| compound | space group | case | method | volume [Å³/atom] |
|---|---|---|---|---|
| thiophosphoryl trifluoride | Pmn2$_1$ | at 1 GPa | r2SCAN+D3(BJ) | 17 |